Calculated properties

Ir3RhIn4 in I4/mmm, neutral indium-on-iridium antisite defect (InIr) (14-fold site), pure-element reservoirs, 32-atom supercell | GGA-PBEsol | E_form: 1.6 eV
Nb5Mo4Al in P4/mmm, neutral C interstitial, 40-atom cell, from the pure elements | GGA-PBEsol | E_form: 0.5 eV
ordered SrTa0.5Nb0.5O3 in P4/mmm, neutral niobium-on-strontium antisite defect (NbSr), pure-element reservoirs, 40-atom supercell | GGA-PBEsol | E_form: 4.9 eV
SrY4Se5 in R-3m, neutral selenium vacancy (VSe) (site 1 of 3), pure-element reservoirs, 30-atom supercell | r²SCAN | E_form: 4.2 eV
K2NiBr5 in I4mm, neutral K interstitial, 32-atom cell, from the pure elements | r²SCAN (remark: doubtful) | E_form: -3.4 eV
ordered Ga0.5Al0.5As0.25Sb0.75 in P1, neutral gallium-on-aluminum antisite defect (GaAl) (next to 1 As and 3 Sb), pure-element reservoirs, 32-atom supercell | PET-OMat-S+D3(BJ) (machine-learned potential) | E_form: 0.0 eV
RhAu2Zn3 in P4/mmm, neutral Zn vacancy (14-fold site), 24-atom cell, from the pure elements | GGA-PBEsol | E_form: 0.9 eV
La3Rh2In3 in P-1, neutral rhodium vacancy (VRh), pure-element reservoirs, 32-atom supercell | HSE06 (remark: doubtful: it includes the strain energy of another functional's geometry) | E_form: 1.9 eV
Sn3Si4Ge7 in Imm2, neutral tin vacancy (VSn) (site 3 of 3), pure-element reservoirs, 28-atom supercell | r²SCAN | E_form: 2.8 eV
CdZnIn4O8 in R3m, neutral H interstitial, 28-atom cell, from the pure elements | LDA (remark: doubtful: it includes the strain energy of another functional's geometry) | E_form: -0.6 eV
RuFeP2 in Pmc2_1, neutral phosphorus-on-ruthenium antisite defect (PRu), pure-element reservoirs, 32-atom supercell | MACE-MPA-0 (machine-learned potential) | E_form: 2.7 eV
AuBiAs in P213, neutral Au-on-Bi antisite, 24-atom cell, from the pure elements | GGA-PBEsol | E_form: 1.0 eV
ZrCu2Sn in P6_3/mmc, neutral tin vacancy (VSn), pure-element reservoirs, 32-atom supercell | GGA-PBEsol | E_form: 2.3 eV
HfVPd3Te10 in P1, neutral tellurium vacancy (Vac_Te) (site 7 of 10), pure-element reservoirs, 30-atom supercell | HSE06 (remark: doubtful: it includes the strain energy of another functional's geometry) | E_form: 0.9 eV
TaW2Mo in Fm-3m, neutral tungsten vacancy (VW), pure-element reservoirs, 32-atom supercell | AM05 (remark: doubtful: it includes the strain energy of another functional's geometry) | E_form: 4.0 eV
V15Ru in Pm-3m, neutral vanadium vacancy (Vac_V) (site 2 of 4), Ru-rich limit, 32-atom supercell | HSE06 (remark: doubtful: it includes the strain energy of another functional's geometry) | E_form: 2.1 eV